Computed values

Crystal & Case & Theory & Remark & Result \\
\hline
amorphous SiO₂ with an areal fluorine density of 4.1 atoms/nm² & etch step (*O)2SiF2 + CF4(g) → (*O)SiF3 + *OCF3 (CF4 breaking the Si-O back bond; once the site has reacted with 1 HF), Si site with initial bond lengths Si-F 1.56, 1.57 Å and Si-O 1.60, 1.60 Å, breaking the 1.60 Å bond, 1.45 nm² cell & RPBE//r2SCAN+rVV10 & r2SCAN+rVV10 missed its lab check on barriers; one patch of a glass that a learned potential made; one site of one small amorphous model; the surface is metastable, as it has a lower form & activation barrier (from the adsorbed state) 3.51 eV; transition-state energy (relative to the separated reactants) 3.73 eV; reverse barrier 3.23 eV; overall barrier (largest rise from any state to a later one) 3.73 eV \\
Sn at the Σ9 (221)[11̄0] symmetric tilt boundary in face-centred cubic Rh & substitutional solute on the Rh site, 1.15 atoms nm⁻² & r2SCAN & - & shortest Sn-Rh distance 2.67 Å; Bader charge of the Sn solute 0.84 e; expansion normal to the boundary, relative to the clean one 0.05 Å \\
hydrogen-terminated silicon (100)-(2×1) with one hydrogen atom at each end of every dimer & band of the C-C stretch of CH bonded to two C and Ru (mixed with the bend of CH bonded to two C and Ru; the 2nd highest in wavenumber of 3 such; one mode per cell) at the reacting site after the step Si-H* + Ru(EtCp)(dmpd) → Si-Ru(EtCp)* + Hdmpd (dmpd = 2,4-dimethylpentadienyl), 1.2 nm² surface cell & PBEsol & the product may have lower forms & harmonic wavenumber 1387 cm-1 \\
bare monoclinic-phase HfO₂ (1̄11) substrate & O atom (in C3H5O2; bonded to C, and to Hf of the surface; one of 2 alike) of reacted EtCOOH (split into C3H5O2 (on Hf) and H (on O)), coverage = 0.76/nm2 & PBEsol ΔSCF on r2SCAN+rVV10 geometries & not checked against measurements; other products may be lower & core-level O 1s binding-energy shift (relative to O bonded to C in gaseous EtCOOH) -0.91 eV \\
ZB indium(III) phosphide & gallium at the phosphorus position, charge +4, atom: P with 4 In at 2.55 to 2.72 Å and 1 Ga at 2.70 Å, 2.7 Å from the defect & PBEsol ΔSCF on r2SCAN geometries & such values missed their lab check, which had only other elements; one k-point can split like atoms by about 0.3 eV & core-level P 2p binding-energy shift (relative to the perfect crystal) 1.10 eV \\
heavily tin-doped InN (P63mc, 6.25% of the indium replaced, 2.0×10²¹ dopant atoms/cm³) & neutral dopants arranged periodically, fixed undoped r2SCAN cell, without spin-orbit interaction & LAK on r2SCAN geometries & the same calculation in HSE06 missed its lab check & calculated change in the band gap on doping (between the host-like band edges) -0.132 eV \\
interstitially incorporated O₂ molecule in amorphous indium-gallium oxide (In:Ga molar ratio of 3:1) & averaged over sites bordering voids & HISS & a learned potential made the glass; not checked against measurements, and a related check on crystals missed & effective correlation energy U 0.44 eV \\
amorphous gallium zinc oxide with an atomic Ga:Zn ratio of 5:1 & Ga atom (bonded to 4 O; 2.53 Å from the defect) at interstitial H (charge +1; as a hydroxyl; nearest metals Ga at 2.5 Å, Ga at 2.6 Å, Ga at 2.6 Å, Ga at 2.7 Å and Ga at 3.3 Å) & r2SCAN & such values missed their lab check; a learned potential made the glass; includes a lasting rearrangement of the glass & quadrupole coupling C_Q of ⁷¹Ga 29.5 MHz; field-gradient asymmetry η 0.40 \\
c-BN:Mg (F-43m) with Mg_B on 1.56% of B sites, 1.3×10²¹ cm⁻³ & neutral dopants arranged periodically, fixed undoped r2SCAN cell, without spin-orbit interaction & HSE06 on r2SCAN geometries & not checked against measurements; unreliable, as the coarse k-mesh may polarize the carriers falsely; its carriers are neither clearly free nor bound & magnetic moment per dopant 1 μB; magnetic moment on Mg 0.03 μB; magnetic moment on Mg's neighbors 0.39 μB \\
gas-phase protolysis Ti(N(CH3)2)3Cp + HCOOH → Ti(N(CH3)2)2(HCOO)Cp + HN(CH3)2 & - & PBE0-D3(BJ)//ωB97X-D3(BJ) & the same calculation in ωB97M-V missed its lab check on activation energies; a lower saddle may exist & transition-state enthalpy at 298 K (relative to the separated reactants, singlet path, step 1 of 2) -56.7 kJ/mol \\
N_O point defect close to the interface of amorphous HfO₂ on amorphous InGa₃Zn₂O₈ & distance to interface 1 = 2.3 Å, in a-InGa₃Zn₂O₈, nearest neighbors 2 × Ga, 1 × In & TASK & one site in one model; includes a wider rearrangement of the stack; not converged with the cell's size; its depth differs with its charge; the same calculation in HSE06 missed its lab check & effective correlation energy U (charge +4) 1.30 eV; effective correlation energy U (charge +3) -0.05 eV \\
interstitial Be in amorphous Ta₇₅Si₂₅ & initially placed in the largest voids and relaxed, averaged over sites & RPBE on r2SCAN geometries & the same calculation in r2SCAN missed its lab check; a learned potential made the glass; single hops understate the barrier to diffusion & barrier of the easiest single hop 1.12 eV; solution energy at the easiest hop's saddle (against bulk Be) 1.24 eV \\